{"formula": "BaAl2(P2O7)2", "sg": "P-1", "xc": "r2SCAN with spin–orbit coupling", "valence spin splitting [meV]": 0.00, "valence spin splitting coefficient α [eV Å]": 0.00, "conduction spin splitting [meV]": 0.00, "conduction spin splitting coefficient α [eV Å]": 0.00}